Calculated properties

BaSrTiNbO6 in F-43m | SevenNet-0 (machine-learned potential) | modulus of rigidity (Hill average) 80.10 GPa | Young's modulus (Voigt–Reuss–Hill average) 205.5 GPa | elastic constant C11 270.9 GPa | elastic constant C12 101.0 GPa | elastic constant C44 77.02 GPa | Poisson's ratio (Voigt–Reuss–Hill average) 0.283
Zr2GaBi in Amm2, +1.5% shear strain between [001] and [010] | DFT (PBE) | density of states within about 0.2 eV of the Fermi energy 0.363 states/eV per atom | mean magnitude of the group velocity on the Fermi surface 3.616 10⁵ m/s
rutile stannic oxide in No. 136 | PBE+D3 (remark: doubtful: it includes the strain energy of another functional's geometry) | energy difference ΔE with respect to the P3221 phase -351.5 meV per atom
LaTeCl in P63mc | DFT-LDA | calculated smallest direct gap 2.247 eV